MgVWB6 in R3m / DFT-PBE / crystallographic density D_x: 6.99 g/cm3 / formation energy ΔE_cp relative to the most competing phases: -9 meV atom⁻¹ / E_coh: 6.29 eV/atom / N(E_F): 0.33 per eV per atom
LuScZrO5 in Cc / DFT-r2SCAN / crystallographic density D_x: 6.18 g/cm3 / E_coh: 7.28 eV/atom
NiSO4 (nickel sulphate) in Cmcm / r2SCAN+rVV10 / crystallographic density D_x: 4.10 g/cm3 / E_coh: 4.69 eV/atom [experiment: density 4.01 g/cm³ (orthorhombic (I), X-ray density, X-ray diffraction)]
CeBe4N4 in I4/m / DFT-PBE / crystallographic density D_x: 4.99 g/cm3 / formation energy ΔE_cp relative to the most competing phases: 75 meV atom⁻¹ / E_coh: 5.55 eV/atom
LiAc(SO4)2 in P-3m1 / DFT-r2SCAN / crystallographic density D_x: 4.40 g/cm3 / formation energy ΔE_cp relative to the most competing phases: 4 meV atom⁻¹ / E_coh: 5.06 eV/atom
AgIn5Po8 in P-42m / r2SCAN+rVV10 / crystallographic density D_x: 7.40 g/cm3 / formation energy ΔE_cp relative to the most competing phases: 8 meV atom⁻¹ / E_coh: 2.80 eV/atom
Fe8O11 in C2 / r2SCAN+U / crystallographic density D_x: 4.61 g/cm3 / formation energy ΔE_cp relative to the most competing phases: 67 meV atom⁻¹
Li3FeSb2 in I-42d / DFT-r2SCAN / crystallographic density D_x: 4.11 g/cm3 / formation energy ΔE_cp relative to the most competing phases: 101 meV atom⁻¹ / E_coh: 2.81 eV/atom
MnCrTeSeBr in Pnma / DFT-r2SCAN / crystallographic density D_x: 5.26 g/cm3 / formation energy ΔE_cp relative to the most competing phases: 56 meV atom⁻¹ / E_coh: 3.38 eV/atom
Pt5ZnP in P4/mmm / DFT-r2SCAN / crystallographic density D_x: 16.96 g/cm3 / formation energy ΔE_cp relative to the most competing phases: -44 meV atom⁻¹ / E_coh: 5.22 eV/atom / N(E_F): 0.40 per eV per atom
PtPaSe4 in P2/m / r2SCAN+rVV10 / crystallographic density D_x: 8.35 g/cm3 / E_coh: 4.92 eV/atom / N(E_F): 0.433 per eV per atom
FeZn in P4/mmm / DFT-PBE / crystallographic density D_x: 7.94 g/cm3 / formation energy ΔE_cp relative to the most competing phases: 21 meV atom⁻¹ / E_coh: 3.01 eV/atom / N(E_F): 0.40 per eV per atom
Cs5Te3 in I4/m / r2SCAN+rVV10 / crystallographic density D_x: 4.56 g/cm3 / formation energy ΔE_cp relative to the most competing phases: -13 meV atom⁻¹ / E_coh: 2.66 eV/atom
HfAuAl in R3m / DFT-r2SCAN / crystallographic density D_x: 11.63 g/cm3 / E_coh: 5.05 eV/atom / N(E_F): 0.17 per eV per atom
LiNdSe2 in P3m1 / r2SCAN+rVV10 / crystallographic density D_x: 4.76 g/cm3 / formation energy ΔE_cp relative to the most competing phases: 35 meV atom⁻¹
Fe7NiN2 in Amm2 / DFT-r2SCAN / crystallographic density D_x: 7.47 g/cm3 / formation energy ΔE_cp relative to the most competing phases: 29 meV atom⁻¹ / E_coh: 4.75 eV/atom / N(E_F): 0.56 per eV per atom
BHS in R-3 / DFT-r2SCAN / crystallographic density D_x: 2.20 g/cm3 / E_coh: 4.18 eV/atom
ZrO2 in P42/m / DFT-PBE / crystallographic density D_x: 3.34 g/cm3 / formation energy ΔE_cp relative to the most competing phases: 144 meV atom⁻¹ / E_coh: 7.42 eV/atom [experiment: ZrO2 (monoclinic, P21/c): cohesive energy 7.562 eV per atom (0 K); ZrO2 (phase not stated): density 5.8 g/cm³ (fused material)]
SrPd5Ge3 in Cmcm / DFT-r2SCAN / crystallographic density D_x: 8.42 g/cm3 / E_coh: 4.40 eV/atom / N(E_F): 0.40 per eV per atom
Cr2RhS4 in Fd-3m / DFT-r2SCAN / crystallographic density D_x: 4.53 g/cm3 / formation energy ΔE_cp relative to the most competing phases: 131 meV atom⁻¹ / E_coh: 4.24 eV/atom / N(E_F): 0.34 per eV per atom
LuYRh4B4 in F222 / DFT-r2SCAN / crystallographic density D_x: 8.47 g/cm3 / formation energy ΔE_cp relative to the most competing phases: 61 meV atom⁻¹ / E_coh: 6.23 eV/atom / N(E_F): 0.37 per eV per atom
LiScAl2 in Fm-3m / DFT-PBE / crystallographic density D_x: 2.46 g/cm3 / formation energy ΔE_cp relative to the most competing phases: 101 meV atom⁻¹ / E_coh: 3.41 eV/atom / N(E_F): 0.31 per eV per atom
BaYCuSe3 in Cmcm / DFT-PBE / crystallographic density D_x: 5.57 g/cm3 / formation energy ΔE_cp relative to the most competing phases: -57 meV atom⁻¹ / E_coh: 4.52 eV/atom
BaCuP in P6_3/mmc / DFT-PBE / crystallographic density D_x: 5.44 g/cm3 / formation energy ΔE_cp relative to the most competing phases: -71 meV atom⁻¹ / E_coh: 3.74 eV/atom / N(E_F): 0.14 per eV per atom
FeVSiO4 in C2/c / r2SCAN+U / crystallographic density D_x: 4.72 g/cm3 / formation energy ΔE_cp relative to the most competing phases: 56 meV atom⁻¹
LiCa6Al in Amm2 / DFT-r2SCAN / crystallographic density D_x: 1.56 g/cm3 / E_coh: 2.25 eV/atom
PbBiO2F in P4/nmm / r2SCAN+rVV10 / crystallographic density D_x: 9.16 g/cm3 / formation energy ΔE_cp relative to the most competing phases: 20 meV atom⁻¹ / E_coh: 4.14 eV/atom
Pd2I2BrCl in P1 / r2SCAN+rVV10 / crystallographic density D_x: 5.78 g/cm3 / formation energy ΔE_cp relative to the most competing phases: 32 meV atom⁻¹ / E_coh: 2.82 eV/atom
Cs2LuCrS4 in R-3m / r2SCAN+rVV10 / crystallographic density D_x: 5.16 g/cm3 / formation energy ΔE_cp relative to the most competing phases: 29 meV atom⁻¹ / E_coh: 4.42 eV/atom
CuMo2Te2I in P-6m2 / DFT-r2SCAN / crystallographic density D_x: 5.38 g/cm3 / formation energy ΔE_cp relative to the most competing phases: 69 meV atom⁻¹ / E_coh: 3.72 eV/atom / N(E_F): 0.50 per eV per atom
ThOS in P4/nmm / DFT-r2SCAN / crystallographic density D_x: 8.68 g/cm3 / formation energy ΔE_cp relative to the most competing phases: -110 meV atom⁻¹ / E_coh: 7.27 eV/atom [experiment: density 8.78 g/cm³ (PbFCl type, X-ray density)]
Li2NiSn in F-43m / DFT-r2SCAN / crystallographic density D_x: 5.53 g/cm3 / formation energy ΔE_cp relative to the most competing phases: 17 meV atom⁻¹ / E_coh: 3.09 eV/atom / N(E_F): 0.42 per eV per atom